PBEsol gives the (11-20) surface of R8 Ge [R-3] (11.1 Å film, hydrogen-capped) a γ (relative to bulk and molecular H₂) of 0.498 J m-2.
PBE gives ZnCd4Se5 [Cm] a hole conductivity effective mass (directional harmonic mean) of 0.159 m₀.
LDA gives the (0001) surface of ScSn3 [P63/mmc] (8.4 Å film) (remark: doubtful) a density of electronic states g(E) within roughly 0.2 eV on either side of the Fermi level of 0.677 states/eV per atom.
PBE predicts that a neutral Ir-on-Mn antisite in FeIrMn₂ [Fm-3m, cubic] (32-atom supercell, referenced to the pure elements) has a ΔE_f of 0.66 eV.
When AlAs (zincblende, F-43m) is measured, the electron affinity is 3.5 eV (298 K). LAK predicts that an AlAs(110) slab (film 4.1 angstroms in thickness) has a CBM depth below vacuum of 3.54 eV.
Measurements on NiO (Fm-3m) find a = 4.168 Å (face-centred cubic) and a density of 6.8 g/cm³ (theoretical density). PBE predicts that NiO [Fm-3m] (remark: not the ground state) has an a-axis length of 4.213 Å, a density ρ of 6.635 g/cc, an avg. NN distance r_NN of 2.106 Å and a separation of the closest pair of atoms of 2.106 Å.
WC gives a 2D form of ZrSeTe [P3m1, trigonal] (layer count 3) a density of electronic states g(E) within roughly 0.2 eV on either side of the Fermi level of 0.257 states/eV per atom.
SevenNet-0 (machine-learned potential) gives CdZn₃O₄ [Cm, monoclinic] a formation enthalpy of -1.34 eV per atom.
PBE predicts that an AgAl(11-20) slab [P-6m2, hexagonal] (film 7.4 angstroms in thickness) has a work function φ of 4.22 eV.
r2SCAN+rVV10 gives a Li dopant on a Zn site (site 2 of 5) in Zn₅S₄Se [R3m, rhombohedral] (20% Li-doped) (remark: doubtful: the moment doesn't fit the electron count, so bands are partly filled on this k-mesh) a total spin moment per cell of 0.687 Bohr magnetons and a largest atomic spin magnetic moment of 0.378 Bohr magnetons.
HSE06 gives P₂Se₃ [P2₁/c, monoclinic] a theoretical E_g^dir of 2.388 eV.
PBE predicts that Ta6CN2 [P312] has a density of electronic states g(E) within roughly 0.4 eV on either side of the Fermi level of 0.317 states/eV per atom.